Computed values

r2SCAN meta-GGA gives TaWSSe$_3$ [P3m1] (remark: doubtful: it includes the strain energy of another functional's geometry) a formation energy of -0.8 eV per atom.